Compound & Symmetry & System & Functional & Remark & Result \\
\hline
one excess Co atom in methyl-terminated silicate glass (SiCOH) having 2 methyl groups per 3 Si atoms & - & 0 charge state, average over supercells & r2SCAN & the glass is a bond-switching model & Bader charge of Co (at the start of migration) 0.94 e; net spin moment (at the start of migration) 3 μB; distance from Co to its nearest atom (at the start of migration) 1.57 Å; strain energy of the glass (at the start of migration) 5.11 eV \\
GeCl4 adsorbed on bare Si(100), with buckled dimers (p(2×2)) & - & coverage 0.85 per nm², intact & r2SCAN+rVV10 & at best metastable, as a reacted form is lower in r2SCAN+rVV10 & shortest nonbonded distance from adsorbate Cl to surface Si 3.09 Å; largest change in Ge-Cl bond length on adsorption 0.024 Å \\
aqueous [Cu(C4H4NO2)(H2O)] & - & linear, singlet, ligand bound by 1 amide N; ligand, in any protonation state: succinimidate & B3LYP-D4/C-PCM with 12 explicit outer waters & - & mean bond length from Cu to the ligand's amide N 1.884 Å; mean bond length from Cu to water 1.909 Å; number of hydrogen bonds donated to the outer waters 2; number of hydrogen bonds accepted from the outer waters 4 \\
amorphous TiO2 film surface with an areal OH density of 4.1/nm² & - & reaction [C6H5N]H* + Hf(NMe2)4 → [C6H5N]Hf(NMe2)3* + HNMe2 (Hf(NMe2)4 = tetrakis(dimethylamido)hafnium) at a full inhibitor layer of aniline (bound by aniline + OH* → C6H6N* + H2O; 2.7 per nm²), lateral cell area 1.46 nm², under 10 Pa of gas & transition-state theory on HSE06-D3(BJ)//r2SCAN+rVV10 & not checked against measurements; one patch of a glass that a learned potential made; with estimated vibrations & log10 of the net rate per site in s⁻¹, ignoring competing reactions (150 °C) -8.2; log10 of the net rate per site in s⁻¹, ignoring competing reactions (250 °C) -4.1; log10 of the net rate per site in s⁻¹, ignoring competing reactions (350 °C) -3.2 \\
gas-phase reaction Sb(OiPr)3 → Sb(OH)(OiPr)2 + propene & - & - & transition-state theory on PBE0-D3(BJ) & not checked against measurements & log10 of the high-pressure rate constant in s⁻¹ (200 °C) -12.9; log10 of the high-pressure rate constant in s⁻¹ (300 °C) -8.2; log10 of the high-pressure rate constant in s⁻¹ (400 °C) -5.0 \\
B2(a) → 2 B(a), CoSi(100), Co/Si termination & - & - & harmonic transition-state theory on rev-vdW-DF2 & this method missed its lab check on barriers; the saddle has no imaginary mode on a rigid slab; a lower path, on which other bonds change too, may exist; the barrier may be far too high, as the path may not begin at the reactant's lowest pose & log10 of the backward rate constant in s⁻¹ (300 °C, per site at unit coverages) 11.3 \\
Ga2O3 (amorphous) & - & Ga atom (neighbours O at 1.86, 1.88, 1.91, 1.94 and 2.07 Å; nearest metal Ga at 2.80 Å; 2.57 Å from the defect) at interstitial H (charge +1; as a hydroxyl; nearest metals Ga at 2.5 Å, Ga at 2.6 Å, Ga at 2.6 Å, Ga at 3.2 Å and Ga at 3.3 Å) & LAK on r2SCAN geometries & such values missed their lab check; a learned potential made the glass & quadrupole coupling C_Q of ⁷¹Ga -23.2 MHz; field-gradient asymmetry η 0.57 \\
wurtzite aluminum nitride & - & interstitial H, q = +1, without phonon-carrier scattering, orientational average & HSE06 (partly with r2SCAN force constants) + T-matrix and Boltzmann transport & the same calculation in r2SCAN missed its lab check on dopants that give free carriers; the defect's scattering is probably a little low; rough, as an atom is too loosely held to be harmonic & lattice thermal conductivity at 300 K (1e17 defects/cm³) 338 W/(m K); lattice thermal conductivity at 300 K (1e18 defects/cm³) 321 W/(m K); lattice thermal conductivity at 300 K (1e19 defects/cm³) 259 W/(m K); lattice thermal conductivity at 300 K (1e20 defects/cm³) 133 W/(m K); lattice thermal conductivity at 300 K (1e21 defects/cm³) 46.9 W/(m K) \\
Al(CH3O)I_ads → Al(CH3O)_ads + I_ads on aluminum-terminated Al3Ta(110) & - & - & RPBE//rev-vdW-DF2 & this method puts whole depositions too far uphill & reaction energy (each species adsorbed separately) 0.65 eV \\
zinc-blende SiGe & F-43m & vacancy of Si, an ordered alloy, charge -2, spin 1, about C3v symmetry, nucleus: Ge with 3 Si at 2.41 to 2.44 Å, with the most spin, mean of 3 alike & r2SCAN on HSE06 geometries & the ground state is unsure & net spin on the atom (in its Voronoi cell) 0.280 electrons \\
isolated system of one neutral silver atom and one neutral barium atom & - & lowest-energy state found, μ > 0 for Ba(δ+) polarity & scalar-relativistic r2SCAN & - & dipole moment (0.35 Å apart) 3.77 D; dipole moment (0.4 Å apart) 3.94 D; dipole moment (0.45 Å apart) 2.89 D; dipole moment (0.5 Å apart) -0.29 D; dipole moment (0.6 Å apart) 0.19 D; dipole moment (0.7 Å apart) 1.49 D \\
isolated system of one neutral neon atom and one neutral lanthanum atom & - & most stable electronic state found, E = 0 for the dissociated atoms & scalar-relativistic PBE0 & not checked against measurements & interaction energy (1.8 Å apart) 4.310 eV; interaction energy (2 Å apart) 2.058 eV; interaction energy (2.2 Å apart) 0.931 eV; interaction energy (2.4 Å apart) 0.441 eV; interaction energy (2.6 Å apart) 0.232 eV; interaction energy (2.8 Å apart) 0.137 eV \\
loss of neutral CO on electron ionization of gas-phase Mn(CO) to leave Mn⁺ and 2 free electrons & - & - & CCSD(T)//ωB97X-D3(BJ) & not checked against measurements & thermochemical threshold energy at 0 K 7.41 eV \\
elementary step CH2CH* + O* → C2H2* + OH* on Mo(110) & - & - & r2SCAN+rVV10//rev-vdW-DF2 & not checked against measurements & reaction energy (each species adsorbed separately) -0.07 eV \\
non-polar orthorhombic (Pbcn) HfO2 with Al on 6.25% of the cation sites, compensating vacancies on 1.56% of the O sites and uncompensated vacancies on 1.56% of the O sites & - & cell and ions relaxed to zero stress, single Hf30Al2O62 SQS cell & r2SCAN+rVV10 & not checked against measurements & theoretical band gap (counting any defect levels) 1.9 eV \\
the gas-phase dissociative electron attachment e⁻ + SiCpCl3 → SiCpCl2 + Cl⁻ & - & - & ωB97M-V//ωB97X-D3(BJ) & not checked against measurements & thermochemical threshold energy at 0 K 1.26 eV \\